DFT results

rock-salt TiC in Fm-3m, +3% biaxial strain in the (111) plane | GGA-PBEsol | lattice constant a 4.355 Å | density 4.822 g/cm³ | mean distance to the nearest neighbour 2.178 Å | shortest distance from Ti to its first shell of neighbours 2.178 Å | longest distance from Ti to its first shell of neighbours 2.178 Å | strain normal to the (111) plane -1.849 % [expt.: unstrained TiC (Fm-3m): density = 4.94 g/cm³ (theoretical density); unstrained TiC (NaCl (B1) type, Fm-3m): a = 4.329 Å (stoichiometric composition)]
TaReSe4 in P-6m2 | PBE+D3(BJ) | density of states within about 0.2 eV of the Fermi level 0.700 states/eV per atom | spin polarisation near the Fermi level 9.58 % | largest spin moment on one atom 0.379 μB
MoS2, two-dimensional (2D) nanosheet | r²SCAN | ionization potential 6.10 eV
Ba2LaTaO6 in C2/m, (001) plane strained biaxially by -2% | RPBE | electron effective mass 0.77 m_e